* MnFe₂Co in P2/m, #10, +2% (001) biaxial strain: DFT (LDA) average DOS within approximately ±0.2 eV of the Fermi level 1.480 states/eV per atom, spin polarization near EF 24.18 %, maximum site-projected spin moment 2.206 Bohr magnetons
* B2 MgAg, pressurized to 4 GPa: SCAN average DOS within approximately ±0.2 eV of the Fermi level 0.259 states/eV per atom, average vF 13.60 10⁵ m/s
* Cr₃Nb₃Si₂ in R32, #155: DFT-r2SCAN average DOS within approximately ±0.2 eV of the Fermi level 0.478 states/eV per atom
* CoAg in P3m1, #156, -1.5% biaxial strain parallel to (0001), zero out-of-plane strain: DFT-PBEsol average DOS within approximately ±0.2 eV of the Fermi level 0.526 states/eV per atom, average vF 5.197 10⁵ m/s, spin polarization near EF -43.46 %, maximum site-projected spin moment 1.758 Bohr magnetons, strain energy 8.952 meV per atom, average of the two in-plane principal stresses (tension taken as positive) -6.727 GPa
* CaFe₂PAs in I4mm, #107, uniaxial strain ∥ [100]: -3%, transverse dimensions constant: DFT-PBEsol average DOS within approximately ±0.2 eV of the Fermi level 0.515 states/eV per atom, strain energy 11.65 meV per atom, stress along the uniaxial loading direction (positive for tension) -8.084 GPa
* ordered Hf₀.₅Ti₀.₅C in Pmmn, #59, +0.75% (010) biaxial strain: DFT-PBE average DOS within approximately ±0.2 eV of the Fermi level 0.147 states/eV per atom, strain energy 1.906 meV per atom, average of the two in-plane principal stresses (tension taken as positive) 4.002 GPa
* Ti₂TaRu₃Ge₃ in Amm2, #38: DFT-PBE average DOS within approximately ±0.2 eV of the Fermi level 0.607 states/eV per atom
* In₂TeN in R3̄m, #166: DFT-r2SCAN average DOS within approximately ±0.2 eV of the Fermi level 0.326 states/eV per atom, average vF 8.032 10⁵ m/s
* Cd₃B₂Ge₃C₂ in P6̄m2, #187: DFT-r2SCAN average DOS within approximately ±0.2 eV of the Fermi level 0.322 states/eV per atom
* hexagonal WC in P6̄m2, #187, -4.5% biaxial strain parallel to (0001), zero out-of-plane strain: DFT-PBE average DOS within approximately ±0.2 eV of the Fermi level 0.126 states/eV per atom, strain energy 140.3 meV per atom, average of the two in-plane principal stresses (tension taken as positive) -52.78 GPa
* InB3N2P2 in P3m1: PBE+D3(BJ) average DOS within approximately ±0.2 eV of the Fermi level 0.213 states/eV per atom
* PrNi2B2C in I4/mmm: DFT-r2SCAN average DOS within approximately ±0.2 eV of the Fermi level 1.757 states/eV per atom, spin polarization near EF 78.01 %, maximum site-projected spin moment 1.760 Bohr magnetons
* Si5C3Ge2 in Imm2: DFT-PBE average DOS within approximately ±0.2 eV of the Fermi level 0.180 states/eV per atom
* CoPt₃Si₄ in Pm, #6: DFT-PBEsol average DOS within approximately ±0.2 eV of the Fermi level 0.281 states/eV per atom
* ordered Hf₀.₅Zr₀.₅Mo₂ in F4̄3m, #216, pressurized to 10 GPa: r2SCAN+D3(BJ)-ATM+SOC average DOS within approximately ±0.2 eV of the Fermi level 0.493 states/eV per atom
* PbBi in P4/mmm, #123: DFT (LDA) average DOS within approximately ±0.2 eV of the Fermi level 0.530 states/eV per atom, average vF 10.94 10⁵ m/s